Calculated properties

Crystal  System  Method  Remark  Result
a-La₂O₃/a-SiO₂ interface with a nearby oxygen vacancy  interface 2, depth 0.8 Å into a-La₂O₃, CN(La) = 3, CN(Si) = 1, Fermi energy at the a-La₂O₃ VBM, molecular O₂ as reference  HSE06 hybrid DFT  one site in one model; a nearby site is lower; a lower state of another sort isn't counted; a lower structure may be missing; not checked against measurements  E_f (q = +2) 1.80 eV
SiCH₃ adsorbed on the Al/Cu-terminated (101) surface of θ-CuAl₂  -  rev-vdW-DF2  this method missed its lab check  formation energy referenced to gas-phase CH₄, SiH₄ and H₂ 0.16 eV
oxygen vacancy near the SiO₂/Si(111) interface  2.2 Å into the amorphous SiO₂ from interface 2, site bonded to 2 Si, E_F at the VBM of Si, vs. O₂ molecules  r2SCAN meta-GGA  one site in one model; its rebonding leaves an atom further out short of a bond; not checked against measurements  E_f (q = +2) 6.43 eV
adsorbed IrO(CH₂CHCHCH₂) on Ir(100)  -  RPBE//rev-vdW-DF2  the same calculation in rev-vdW-DF2 missed its lab check; some starts fell apart, so it may be short-lived  formation energy (reference phases: Ir(s), CH₄(g), H₂O(g), H₂(g)) 4.89 eV